DFT results

strontium monoaluminate (P2₁/c), temperature: 300, mass of: Sr, mass: 23.0 by Boltzmann equation in r2SCAN, with Sr's mass set to 23 -> coherence fraction κC/(κP + κC) at room temperature from r2SCAN BTE calculations with one element's mass modified 26.60 %, four-phonon scattering fraction for heat-carrying modes at room temperature from the Boltzmann transport equation with r2SCAN and an altered atomic mass for one element 11.3 %, phonon MFP at 50% κL accumulation at room temperature from the r2SCAN BTE with the atomic mass of one element modified 28.4 nm, lattice thermal conductivity along the a axis at room temperature from the Boltzmann transport equation in r2SCAN with the atomic mass of one element changed 3.13 W m⁻¹ K⁻¹, r2SCAN lattice thermal conductivity κ_lat in the b direction at room temperature from the Boltzmann transport equation with one element's mass altered 3.45 W m⁻¹ K⁻¹, phonon thermal conductivity in the c direction at room temperature from the BTE with r2SCAN force constants and one element assigned a different mass 3.20 W m⁻¹ K⁻¹
pyrochlore holmium dititanate by DFT-HSE06 (remark: 4f levels left out) -> calculated bandgap energy 4.48 eV
Föppl-structure dilithium peroxide by DFT-r2SCAN -> ΔHf -1.52 eV per atom; vs lab value: formation enthalpy = -634.3 kJ/mol (298.15 K)
Ca4SiN4 (P21/c) by Kwant, on bands from HSE06 with spin-orbit coupling (remark: or more) -> tunnelling resistance at zero bias 5 log₁₀ of Ω cm²
AgTa₃O₈ (P2₁/c) by DD-r2SCANH with spin-orbit coupling -> calculated bandgap energy 4.19 eV
ZrMo₇ (P4/mmm) by DFT-r2SCAN -> net spin moment 0.00 μ_B/atom
Ca₄ZrN₄ (P-1) by DFT-r2SCAN -> calculated bandgap energy 1.63 eV
Sr2Zn3As2O2 (I4/mmm) by DFT-r2SCAN -> ρ 5.81 g cm⁻³, ΔE vs. competing phases -4 meV atom⁻¹, cohesion energy 3.65 eV per atom
CsAg(SeO₄)₂ (C2/m) by strained cells' levels (r2SCAN, without spin-orbit coupling) -> conduction-band deformation potential 1.4 eV
MgCd₇Te₈ (F-43m) by HSEsol -> calculated bandgap energy 1.67 eV
MgCd₃Se₄ (P-43m) by derived from AMSET without the carriers' screening of phonons (r2SCAN's bands fitted to HSE06's, with spin-orbit coupling), and from the phonons' Boltzmann equation (r2SCAN+rVV10) -> p-type zT_max at 600 K with κ_lat extrapolated from 300 K 0.214
ZnInAsSe (R3m) by DFT-HSE06 -> net spin moment 0.00 μ_B/atom
Ba3Sn2 (I4/mmm) by r2SCAN+rVV10 -> mean atomic volume 42.2 A^3/atom
Hg₂SeS (P3₂21) by DFT-r2SCAN -> bulk modulus B 16 GPa
barium metaantimonate (P-31m) by PBE0 -> calculated bandgap energy 5.68 eV
SrLaFeRuO₆ (Pc) by DFT-r2SCAN -> ρ 6.54 g cm⁻³, ΔE vs. competing phases 0 meV atom⁻¹, cohesion energy 5.79 eV per atom